formula  case  method  d(Cl–Hf) of the new bond in the product [Å]
HfF4(100)  ligand transfer F* + AlCl3 → Cl* + AlFCl2, which hands Cl to a top Hf atom (originally bonded to 6 F), 1.52 nm² cell  r2SCAN+rVV10  2.30